Calculated properties

With TASK, we obtain for an Al vacancy near the interface of pseudomorphic Al0.25Ga0.75N on GaN(0001) (1.0 Å into the Al0.25Ga0.75N from interface 2, the N face, (000-1), of GaN against Al0.25Ga0.75N, at a site bonded to 4 N) (remark: one site in one model; a metastable level in HSE06; a broken-symmetry spin state; the same calculation in HSE06 missed its lab check) an ε(+1/0) − E_VBM, GaN of 0.02 eV.

With TASK, we obtain for a Ga-site vacancy with H added, near the interface of Al₂O₃ on GaN(0001) (distance from interface 1 0.8 Å, within GaN, (0001) Ga-face in contact with Al₂O₃) (remark: one site in one model; a metastable level in HSE06; a broken-symmetry spin state; the same calculation in HSE06 missed its lab check) an ε(0/-1) − E_VBM, GaN of 0.54 eV.